Computed values

orthorhombic ZrTa<sub>2</sub>MoS<sub>8</sub> (Pmm2) by HSE06 hybrid DFT → density of states within about 0.4 eV of the Fermi level 0.191 states/eV per atom, spin polarisation near the Fermi level 33.74 %, largest spin moment on one atom 0.361 μB
Y<sub>5</sub>Ir<sub>2</sub>, thin film exposing the (001) face, about 7 Å thick, with Ru for the outermost Ir by r2SCAN meta-GGA → work function 3.18 eV
Ta4Re3Ir (Pmmm) by PET-OMAD-S (machine-learned potential) → volume 15.9 Å³/atom
orthorhombic BaMgAg (Pnma), (001) surface plane, 17.9 Å film by rev-vdW-DF2 → work function 2.42 eV
D03 Cu<sub>3</sub>Al by DFT-LDA → density of states within about 0.4 eV of the Fermi level 0.271 states/eV per atom
Pb2Cd2S3Te (Cm), (010) surface, 6.1 Å film by HSEsol+SOC → electron affinity 3.38 eV
Al2InB3P3Sb3 (P31m) by r2SCAN meta-GGA → electron effective mass 0.27 m_e
tetragonal ZrInTe (I4/mmm) by MACE-MPA-0 (machine-learned potential) → bulk modulus 80 GPa
m-HfO<sub>2</sub>, Ce<sub>Hf</sub>, 1 in 8 by PET-OMat-S (machine-learned potential) → substitution energy 1.03 eV
rhombohedral HfNb<sub>3</sub>O<sub>6</sub> (R-3), Se<sub>O</sub> (3-fold site), 1 in 24 by r2SCAN meta-GGA (remark: doubtful: two programs disagree under PBEsol) → substitution energy 4.67 eV
K2NiF4-type Ca<sub>2</sub>SiO<sub>4</sub>, H<sub>O</sub> (next to 2 Si), 1 in 20 by DFT (PBEsol) → substitution energy 6.61 eV
β-FeB<sub>4</sub>O<sub>7</sub>, Al<sub>Fe</sub>, 1 in 4 by r2SCAN+rVV10 → net spin moment of the cell 11 μB
BaGa (I4/mmm), (100) surface, 7.3 Å film by r2SCAN+D4+SOC → work function 2.85 eV
Zr2Cr3Si (P63/mmc) by DFT (PBEsol) → density of states within about 0.4 eV of the Fermi level 0.875 states/eV per atom
cubic TiV<sub>2</sub>Ir (F-43m), (110) surface plane, 8.5 Å film by r2SCAN meta-GGA → mean distance to the nearest neighbour 2.523 Å, distance between the film's outermost nuclei 6.629 Å, shortest distance between two atoms 2.449 Å
BaPd2Ge (P63/mmc), (11-20) surface, 4.4 Å film by HSE06 hybrid DFT (remark: doubtful) → theoretical band gap 0.26 eV